Crystal; Space group; Case; Theory; Result
rhombohedral boron monoselenide; R3m, No. 160; -; r2SCAN+rVV10; "Voigt–Reuss–Hill shear modulus 39.50 GPa; VRH-averaged elastic modulus E 94.69 GPa; elastic tensor component C11 265.8 GPa; elastic tensor component C12 40.36 GPa; elastic tensor component C13 6.65 GPa"
tetragonal Y4Sc3; I4/mmm, No. 139; -; DFT (PBEsol); "elastic tensor component C33 61.24 GPa; elastic tensor component C44 34.58 GPa; Poisson's ratio ν_H in the Hill approximation 0.282; longitudinal sound speed in the polycrystalline material 4.284 km s⁻¹; S-wave velocity of the polycrystalline material 2.360 km s⁻¹; Debye characteristic temperature from elastic data 259.0 K"
cubic CoPt7; Fm-3m, No. 225; (001)-plane biaxial strain: -1%; HSE06 hybrid DFT; theoretical energy gap 0.00 eV
orthorhombic BaPbSn2O6; Pmm2, No. 25; (010)-plane biaxial strain: -3%; TPSS; theoretical minimum vertical band gap 2.459 eV